Within r2SCAN, In replacing As near the interface of HfO2 on In-terminated InAs(001) (5.0 Å into the InAs from interface 2, the lower cation-terminated (001) face of InAs against HfO2, at a site bonded to 4 In, Fermi level at the VBM of InAs, against tetragonal In and grey As) (remark: one site in one model; not checked against measurements) is found to have a formation energy (q = +2) of 2.59 eV, a formation energy (q = +1) of 2.32 eV, a formation energy (q = 0) of 2.33 eV, a formation energy (q = -1) of 2.62 eV and a formation energy (q = -2) of 3.23 eV.

substitutional Si on the C site near the SiO2/4H-SiC(1-100) interface (5.6 Å into the 4H-SiC from interface 1, at a site bonded to 4 Si, Fermi level at the VBM of 4H-SiC, against Si and graphite) was studied in HISS (remark: one site in one model; not checked against measurements), where its formation energy (q = +2) equals 4.06 eV, its formation energy (q = +1) equals 4.09 eV and its formation energy (q = 0) equals 4.71 eV.

Within r2SCAN+rVV10//rev-vdW-DF2, SiH2Cl adsorbed on Ni/Si-terminated NiSi(111) precovered with 1.3 iPr-amd per nm² (1.54 nm² cell, iPr-amd: N,N'-diisopropylacetamidinate) (remark: the same calculation in rev-vdW-DF2 missed its lab check on clean surfaces) is found to have a formation energy taking SiH4(g), HCl(g) and H2(g) as reference states of -1.83 eV.

missing oxygen atom in amorphous In-Ga-Zn oxide with In, Ga and Zn in the atomic ratio 1:3:2 (mean over 3 sites with 2 Ga + 1 Zn around the O site, Fermi level at the conduction band minimum, against ½O2) was studied in HSE06 (remark: a learned potential made the glass; not checked against measurements), where its defect formation energy, q = +2 equals 4.66 eV.

Within optB88-vdW//rev-vdW-DF2, Al(N(CH3)3) adsorbed on Al-terminated NiAl(100) (remark: the same calculation in rev-vdW-DF2 missed its lab check) is found to have a formation energy referenced to solid Al and gas-phase CH4, NH3 and H2 of 0.76 eV.

interstitial indium near the interface between amorphous Al2O3 and the underlying amorphous InGa3Zn2O8 (2.8 Å into the amorphous InGa3Zn2O8 from interface 1, bonded to 6 O at charge +3, bonded to 1 Ga + 3 O at charge +1, Fermi level at the VBM of amorphous InGa3Zn2O8, against tetragonal In) was studied in r2SCAN (remark: one site in one model; includes a wider rearrangement of the stack; not converged with the cell's size; not checked against measurements), where its formation energy (q = +3) equals -4.63 eV.

Within rev-vdW-DF2, C adsorbed on the Si-terminated (112) surface of tetragonal WSi2 with 12.1 preadsorbed O atoms per nm² (1.24 nm² cell) (remark: this method missed its lab check on clean surfaces; the surface itself rearranges; the layer rearranges into a higher form than its reference, and a lower one may exist; may include a further rebuilding of the surface) is found to have a ΔEf [CH4(g)/H2(g) reference] of 2.37 eV and a coverage-induced change in adsorption energy from the clean surface (positive if weaker) of 0.23 eV.

Within HISS, a-InGaZnO4 (cooled at 3 K/ps) with interstitial Cl (at a site where it rests at charge -1 as a chloride ion, with Cl bonded to Zn at 2.47 Å, Zn at 2.59 Å, Zn at 2.83 Å, Fermi level at the conduction band minimum, against ½Cl2) (remark: a learned potential made the glass; not checked against measurements; one site in one model; includes a lasting rearrangement of the glass) is found to have a defect formation energy, q = -1 of -1.26 eV.

Ir(cyclo[C(CH2CH2)CHCHCHCH]) adsorbed on Ir(100) was studied in rev-vdW-DF2 (remark: this method missed its lab check; an adsorbate's ring lies on the surface, and has nearly left its metal), where its reaction energy of formation from solid iridium, gaseous CH4 and gaseous H2 equals 4.90 eV.

Within optB88-vdW//rev-vdW-DF2, Ru(acac) adsorbed on Al-terminated RuAl(100) precovered with 13.6 O per nm² (1.61 nm² cell, acac: acetylacetonate) (remark: the same calculation in rev-vdW-DF2 missed its lab check on clean surfaces; the surface itself rearranges; the layer rearranges into a lower form than its reference; an adsorbed atom has sunk below the surface; the layer has a lower arrangement that the search missed; the search may have missed a lower arrangement of the layer; may include a further rebuilding of the surface) is found to have a formation energy referenced to solid Ru and gas-phase CH4, H2O and H2 of 3.39 eV.

a W vacancy near the interface of amorphous HfO2 on monolayer WSe2 (3.2 Å into the monolayer WSe2 from interface 1, at a site bonded to 6 Se, Fermi level at the VBM of monolayer WSe2, against bcc W) was studied in r2SCAN+rVV10 (remark: one site in one model; the carrier is trapped on other atoms nearby; not converged with the cell's size; not checked against measurements), where its formation energy (q = -3) equals 7.01 eV.

Within HSE06, interstitial H near the interface of amorphous HfO2 on amorphous Al2O3 (1.9 Å into the amorphous Al2O3 from interface 1, bonded to 1 O at charge +1, bonded to 2 Al at charge -1, Fermi level at the VBM of amorphous HfO2, against H2 molecules) (remark: one site in one model; not checked against measurements) is found to have a formation energy (q = +1) of -3.53 eV.

Within HISS, an In-vacancy defect near the interface of pseudomorphically strained In0.5Ga0.5As on InP(001) (0.8 Å into the InP from interface 1, at a site bonded to 2 As + 2 P, Fermi level at the VBM of In0.5Ga0.5As, against tetragonal In) (remark: one site in one model; the defect moves or rebonds away from this site; not converged with the cell's size; a hybrid's energy for a metal is a doubtful reference; not checked against measurements) is found to have a formation energy (q = +1) of 3.41 eV.

Within rev-vdW-DF2, CH3CH(CH3)NH adsorbed on Co/Si-terminated CoSi2(110) (remark: this method missed its lab check) is found to have a formation energy taking CH4(g), NH3(g) and H2(g) as reference states of 0.64 eV.

Within r2SCAN, P_In defect near the interface between Al2O3 and In-terminated InP(001) (0.4 Å into the InP from interface 1, the upper cation-terminated (001) face of InP against Al2O3, at a site bonded to 3 O + 2 P, Fermi level at the VBM of InP, against black P and tetragonal In) (remark: one site in one model; includes a wider rearrangement of the stack; not checked against measurements) is found to have a formation energy (q = +2) of 0.87 eV.

Within r2SCAN, interstitial Ga near the amorphous-SiO2-on-amorphous-InGaZnO4 interface (model 2) (0.5 Å into the amorphous InGaZnO4 from interface 2, bonded to 5 O at charge +3, bonded to 1 In + 3 O at charge +1, Fermi level at the VBM of amorphous InGaZnO4, against α-Ga) (remark: one site in one model; includes a wider rearrangement of the stack; the defect moves or rebonds away from this site; not converged with the cell's size; not checked against measurements) is found to have a formation energy (q = +2) of -2.76 eV.